Within DFT-r2SCAN, Ti3C2 (space group R3m) is found to have a c-axis resistivity scaling figure of merit (ρ_0λ) of 25.38 10⁻¹⁶ Ω m².
Within DFT-PBEsol, SrCaPt2Ga2 (space group P-3m1) is found to have a c-axis resistivity scaling figure of merit (ρ_0λ) of 44.35 10⁻¹⁶ Ω m².
the barium gold germanide BaAuGe3 (space group I4mm) (in the unit cell of BaIrGe3) was studied in DFT-r2SCAN, where its c-axis resistivity scaling figure of merit (ρ_0λ) equals 65.53 10⁻¹⁶ Ω m².
Within DFT-r2SCAN, BaAgGaSn2 intermetallic (space group I-4m2) is found to have a c-axis resistivity scaling figure of merit (ρ_0λ) of 47.04 10⁻¹⁶ Ω m².
SrPtPdGa2 intermetallic (space group I-4m2) was studied in DFT-r2SCAN, where its c-axis resistivity scaling figure of merit (ρ_0λ) equals 17.09 10⁻¹⁶ Ω m².
LaAuZn3 (space group I4mm) (on the lattice of SrAuZn3) was studied in DFT-r2SCAN, where its c-axis resistivity scaling figure of merit (ρ_0λ) equals 15.45 10⁻¹⁶ Ω m².
Within DFT-r2SCAN, BaZn2InSn intermetallic (space group I-4m2) is found to have a c-axis resistivity scaling figure of merit (ρ_0λ) of 32.39 10⁻¹⁶ Ω m².
the lanthanum zinc phosphide LaZn2P2 (space group I4/mmm) was studied in DFT-r2SCAN, where its c-axis resistivity scaling figure of merit (ρ_0λ) equals 24.72 10⁻¹⁶ Ω m².
CaNi2As2 (space group I4/mmm) was studied in DFT-r2SCAN, where its c-axis resistivity scaling figure of merit (ρ_0λ) equals 9.364 10⁻¹⁶ Ω m².
the lanthanum calcium silicide LaCaSi4 (space group I-4m2) was studied in DFT-PBEsol, where its c-axis resistivity scaling figure of merit (ρ_0λ) equals 26.46 10⁻¹⁶ Ω m².
Mg2AuAg (space group P4/mmm) was studied in DFT (LDA), where its c-axis resistivity scaling figure of merit (ρ_0λ) equals 9.310 10⁻¹⁶ Ω m².
the molybdenum aluminum carbide MoAlC (space group P4/nmm) was studied in DFT-r2SCAN, where its c-axis resistivity scaling figure of merit (ρ_0λ) equals 26.45 10⁻¹⁶ Ω m².
the lanthanum zinc silicide LaZnSi (space group I-4m2) was studied in DFT-PBEsol (remark: doubtful), where its c-axis resistivity scaling figure of merit (ρ_0λ) equals 18.08 10⁻¹⁶ Ω m².
Ag2LaPtGa (space group I4mm) (on the lattice of Mg2LaPtGa) was studied in DFT-PBEsol, where its c-axis resistivity scaling figure of merit (ρ_0λ) equals 21.37 10⁻¹⁶ Ω m².
Mg2Y3Ag intermetallic (space group P4/mmm) was studied in DFT-r2SCAN, where its c-axis resistivity scaling figure of merit (ρ_0λ) equals 16.39 10⁻¹⁶ Ω m².
the lanthanum indium germanide La3In2Ge (space group P-3m1) was studied in DFT-r2SCAN, where its c-axis resistivity scaling figure of merit (ρ_0λ) equals 27.11 10⁻¹⁶ Ω m².
the calcium platinum phosphide CaPt3P (space group I4mm) was studied in DFT-r2SCAN, where its c-axis resistivity scaling figure of merit (ρ_0λ) equals 8.885 10⁻¹⁶ Ω m².
W2Ru3Al intermetallic (space group P4/mmm) (in the unit cell of Ti2Ru3Al) was studied in DFT-r2SCAN, where its c-axis resistivity scaling figure of merit (ρ_0λ) equals 15.92 10⁻¹⁶ Ω m².
Ti2Au (space group I4/mcm) was studied in DFT-r2SCAN, where its c-axis resistivity scaling figure of merit (ρ_0λ) equals 8.141 10⁻¹⁶ Ω m².
platinum monoboride (space group P4/nmm) was studied in DFT-PBEsol, where its c-axis resistivity scaling figure of merit (ρ_0λ) equals 13.30 10⁻¹⁶ Ω m².
ZrZn2 intermetallic (space group P63/mmc) was studied in DFT-PBEsol, where its c-axis resistivity scaling figure of merit (ρ_0λ) equals 29.11 10⁻¹⁶ Ω m².
Within DFT-PBEsol, ZnAl intermetallic (space group R-3m) is found to have a c-axis resistivity scaling figure of merit (ρ_0λ) of 6.089 10⁻¹⁶ Ω m².
Within DFT-r2SCAN, the calcium zinc germanide CaZnGe (space group P63/mmc) (in the unit cell of CaZnSi) is found to have a c-axis resistivity scaling figure of merit (ρ_0λ) of 88.48 10⁻¹⁶ Ω m².
Within DFT-r2SCAN, the strontium lanthanum copper phosphide SrLaCu2P2 (space group P-3m1) is found to have a c-axis resistivity scaling figure of merit (ρ_0λ) of 372.2 10⁻¹⁶ Ω m².